Calculated properties

Formula	Case	Theory	Remark	Result
SiO2(101) (α-cristobalite, 4.9 single silanols/nm²)	band of the O-H stretch of weakly hydrogen-bonded OH bonded to Si (one mode per cell) at the reacting site after the step O-HfCl3* + glycol → O-HfCl2(OCH2CH2OH)* + HCl (earlier: HfCl4 binds at O-H and loses Cl as HCl), cell area 1.6 nm²	DFT (PBEsol)	not checked against measurements; another conformer than in r2SCAN+rVV10; the product may have lower forms	surface-normal component of the infrared intensity per cell 9.5 km/mol
otherwise H-covered Si(110)	band of the antisymmetric deformation of CH3 bonded to Si (2 modes per cell) at the reacting site after the step SiH3CH3(g) → SiH2CH3* + H* (at two bonded surface atoms (bare Ge and bare Ge)), 1.3 nm² cell	DFT (PBEsol)	not checked against measurements; the product may have lower forms; rough, from few k-points	integrated IR absorption intensity per cell, summed over both in-plane polarisations 9.8 km/mol